DFT results

HfO2 (Pca2_1), Y(Hf)–Si(Hf) pair; hybrid DFT (HSE06) (remark: the host may rearrange around Si_Hf–Y_Hf(+2); the host may rearrange around Y_Hf(+1)); binding energy (positive if they attract) (Fermi level at the host's own trapped hole's level): 0.46 eV
monoclinic ZrO2 (P2_1/c), V(O)–N(O) pair; hybrid DFT (HSE06) (remark: N_O–v_O(+6) may not be converged); binding energy (positive if they attract) (N_O(+4) + v_O(+2) → N_O–v_O(+6)): -0.69 eV
α-quartz SiO2 (P3221), vacancy of O next to a vacancy of Si; PBE0; binding energy (positive if they attract) (v_O(0) + v_Si(0) → v_O–v_Si(0)): 4.97 eV; binding energy (positive if they attract) (v_O(0) + v_Si(-1) → v_O–v_Si(-1)): 5.49 eV
corundum (Al2O3), V(O)–Si(Al) pair; hybrid DFT (HSE06) (remark: Si_Al–v_O(-3) can rearrange into a lower defect; Si_Al–v_O can rearrange into a lower defect; some electrons of Si_Al(-3) may be the host's own); binding energy (positive if they attract) (Si_Al(-3) + v_O(0) → Si_Al–v_O(-3)): 3.05 eV
diamond cubic Si, Mn(i)–B(Si) pair; DFT (r2SCAN); binding energy (positive if they attract) (B_Si(-1) + Mn_i(+2) → B_Si–Mn_i(+1)): 0.97 eV; binding energy (positive if they attract) (B_Si(-1) + Mn_i(+1) → B_Si–Mn_i(0)): 0.64 eV
zinc-blende GaAs (F-43m), V(As)–Be(Ga) pair; DFT (r2SCAN) (remark: v_As can rearrange into a lower defect); binding energy (positive if they attract) (Be_Ga(-1) + v_As(+3) → Be_Ga–v_As(+2)): 1.06 eV; binding energy (positive if they attract) (Be_Ga(-1) + v_As(+1) → Be_Ga–v_As(0)): 0.58 eV
wurtzite AlN, Sc(Al)–Be(Al) pair; DFT (r2SCAN); binding energy (positive if they attract) (Be_Al(0) + Sc_Al(0) → Be_Al–Sc_Al(0)): 0.08 eV; binding energy (positive if they attract) (Be_Al(-1) + Sc_Al(0) → Be_Al–Sc_Al(-1)): 0.10 eV